Computed values

HfTi$_{2}$O$_{6}$ [No. 14], (21$\bar{1}$)-oriented surface by DFT (r2SCAN) → γ$_{surf}$ 0.92 J/m2
Ba$_{4}$PdAs$_{2}$ [No. 122], (321)-oriented surface by r2SCAN+rVV10 → γ$_{surf}$ 0.68 J/m2
In4GaN5 [I-4], (120) surface by DFT (r2SCAN) → γ$_{surf}$ 1.59 J/m2
rock-salt GaAs, (311)-oriented surface by DFT (r2SCAN) → γ$_{surf}$ 0.19 J/m2 [lab value: GaAs (F-43m): surface energy = 0.73 J/m² (single crystal, (110) face, indentation bend fracture)]
Sn$_{2}$Se$_{3}$ [No. 148], (01$\bar{1}$5)-oriented surface by DFT (r2SCAN) (remark: perhaps lowered by a distortion) → γ$_{surf}$ 0.16 J/m2
HfB [No. 63], (010)-oriented surface by DFT (r2SCAN) → γ$_{surf}$ 1.92 J/m2
K2Ba2TeO6 [C2/c], (010) surface by DFT (r2SCAN) → γ$_{surf}$ 0.63 J/m2
BaInSbF [No. 129], (102)-oriented surface by r2SCAN+rVV10 → γ$_{surf}$ 0.36 J/m2
SrMg2Sb2 [P-3m1], (01-12) surface by DFT (r2SCAN) → γ$_{surf}$ 0.62 J/m2
Y$_{2}$Sc$_{2}$Te$_{3}$Se$_{2}$S$_{2}$ [No. 2], (01$\bar{2}$)-oriented surface by DFT (r2SCAN) → γ$_{surf}$ 0.34 J/m2
Sr$_{4}$TiTa$_{3}$O$_{12}$ [No. 65], (100)-oriented surface by DFT (r2SCAN) → γ$_{surf}$ 1.31 J/m2
Zn$_{2}$SnSi$_{2}$As$_{2}$Se [No. 115], (114)-oriented surface by DFT (r2SCAN) → γ$_{surf}$ 0.66 J/m2
ZnGaAl2 [P4/mmm], (210) surface by r2SCAN+rVV10 → γ$_{surf}$ 0.99 J/m2
chalcopyrite CdGeP$_{2}$, (211)-oriented surface by DFT (r2SCAN) → γ$_{surf}$ 0.81 J/m2
PbBi$_{6}$O$_{12}$ [No. 1], (1$\bar{1}$0)-oriented surface by DFT (r2SCAN) → γ$_{surf}$ 0.35 J/m2
BaHgGeSe$_{4}$ [No. 40], (100)-oriented surface by r2SCAN+rVV10 → γ$_{surf}$ 0.51 J/m2
(S$_{6}$)(As$_{4}$O$_{6}$) [No. 166], (01$\bar{1}$2)-oriented surface by r2SCAN+rVV10 → γ$_{surf}$ 0.18 J/m2
Zr$_{4}$Ti$_{4}$Re [No. 146], (01$\bar{1}$2)-oriented surface by DFT (r2SCAN) → γ$_{surf}$ 1.94 J/m2
TmH$_{2}$ [No. 225], (331)-oriented surface by DFT (r2SCAN) → γ$_{surf}$ 1.24 J/m2
RbInAs$_{4}$ [No. 5], (001)-oriented surface by r2SCAN+rVV10 → γ$_{surf}$ 0.33 J/m2
ScBO$_{3}$ [No. 14], (30$\bar{1}$)-oriented surface by DFT (r2SCAN) → γ$_{surf}$ 0.97 J/m2
ZnCoMn$_{5}$N$_{7}$ [No. 8], (401)-oriented surface by DFT (r2SCAN) → γ$_{surf}$ 0.98 J/m2
BaB2C16 [C2/m], (001) surface by DFT (r2SCAN) → γ$_{surf}$ 0.35 J/m2
Ca3La2C10 [Immm], (150) surface by DFT (r2SCAN) → γ$_{surf}$ 0.53 J/m2
Si$_{20}$BC$_{18}$N [No. 25], (201)-oriented surface by DFT (r2SCAN) (remark: may be polar) → γ$_{surf}$ 3.77 J/m2
AgBiTi2O6 [R3], (2-1-13) surface by r2SCAN+rVV10 → γ$_{surf}$ 1.19 J/m2
CsIn$_{5}$Te$_{8}$ [No. 3], (001)-oriented surface by r2SCAN+rVV10 → γ$_{surf}$ 0.20 J/m2
NdZrCrB$_{6}$ [No. 55], (041)-oriented surface by DFT (r2SCAN) → γ$_{surf}$ 2.51 J/m2
FeIn [P4/mmm], (110) surface by DFT (r2SCAN) → γ$_{surf}$ 0.89 J/m2
Hf$_{3}$CN [No. 12], (131)-oriented surface by DFT (r2SCAN) → γ$_{surf}$ 1.94 J/m2
TbReCo [No. 63], (010)-oriented surface by DFT (r2SCAN) → γ$_{surf}$ 1.91 J/m2
In$_{3}$AsS$_{3}$ [No. 8], (110)-oriented surface by r2SCAN+rVV10 → γ$_{surf}$ 0.58 J/m2